Calculated properties

1. individual Sn atom on the (110) surface of Rh: RPBE (remark: the same calculation in r2SCAN+rVV10 missed its lab check on barriers) hopping diffusion barrier in the easiest direction 0.370 eV, hopping diffusion barrier in the second easiest direction 1.092 eV, barrier for exchange with a surface atom 0.817 eV
2. individual C atom on the (100) surface of Fe: r²SCAN+rVV10 (remark: this method missed its lab check on barriers) hopping diffusion barrier in the easiest direction 1.329 eV
3. individual Zr atom on the (100) surface of Cu: r²SCAN+rVV10 (remark: this method missed its lab check on barriers) hopping diffusion barrier in the easiest direction 0.481 eV, barrier for exchange with a surface atom 0.737 eV
4. Bi/H/Si(100)-(2×1) (single Bi adatom, one H per dimer atom): r²SCAN+rVV10 (remark: this method missed its lab check on barriers; it may desorb before it hops; the search for paths was incomplete; a lower route may have been missed) hopping diffusion barrier in the easiest direction 1.843 eV
5. O adatom on bare RuO<sub>2</sub>(110): RPBE (remark: the same calculation in r2SCAN+rVV10 missed its lab check on barriers; the slab's magnetism may be an artefact) hopping diffusion barrier in the easiest direction 1.338 eV
6. Si adatom on bare NiAl(110): RPBE (remark: the same calculation in r2SCAN+rVV10 missed its lab check on barriers) hopping diffusion barrier in the easiest direction 0.468 eV, hopping diffusion barrier in the second easiest direction 0.596 eV
7. adsorbed Pt monomer on TiN(111) with a full NH overlayer that continues the N sublattice: r²SCAN+rVV10 (remark: this method missed its lab check on barriers; a lower site may have been missed; the adatom is metastable, as it's lower once it enters or rearranges the surface; it has partly or wholly broken a bond of the surface; an idealized termination) hopping diffusion barrier in the easiest direction 0.133 eV
8. a single Ir adatom on monolayer MoS2 under 3% of biaxial tension: HSE06//r²SCAN+rVV10 (remark: the same calculation in r2SCAN+rVV10 missed its lab check on barriers) hopping diffusion barrier in the easiest direction 0.644 eV
9. a single Cl adatom on bare RuAl(110): RPBE (remark: the same calculation in r2SCAN+rVV10 missed its lab check on barriers) hopping diffusion barrier in the easiest direction 0.200 eV
10. individual Au atom on the (211) surface of W: RPBE (remark: the same calculation in r2SCAN+rVV10 missed its lab check on barriers) hopping diffusion barrier in the easiest direction 0.253 eV, hopping diffusion barrier in the second easiest direction 0.253 eV
11. individual C atom on the (100) surface of Ta: RPBE (remark: the same calculation in r2SCAN+rVV10 missed its lab check on barriers) hopping diffusion barrier in the easiest direction 1.810 eV
12. Y adatom on bare MgO(100): HSE06//r²SCAN+rVV10 (remark: the same calculation in r2SCAN+rVV10 missed its lab check on barriers) hopping diffusion barrier in the easiest direction 0.753 eV
13. Na/H/Ge(100)-(2×1) (single Na adatom, one H per dimer atom): r²SCAN+rVV10 (remark: this method missed its lab check on barriers; it lies within the top layers, so is no ordinary adatom; may depend on the cell and k-mesh) hopping diffusion barrier in the easiest direction 0.033 eV, hopping diffusion barrier in the second easiest direction 0.350 eV
14. individual Y atom on the (111) surface of Ag: RPBE (remark: the same calculation in r2SCAN+rVV10 missed its lab check on barriers) hopping diffusion barrier in the easiest direction 0.006 eV
15. Y adatom on bare AlN(10-10): PBEsol (remark: the same calculation in r2SCAN+rVV10 missed its lab check on barriers) hopping diffusion barrier in the easiest direction 0.829 eV, hopping diffusion barrier in the second easiest direction 2.791 eV
16. Ti/graphene (single adatom) at 1.5% biaxial tension: r²SCAN+rVV10 (remark: this method missed its lab check on barriers) hopping diffusion barrier in the easiest direction 0.381 eV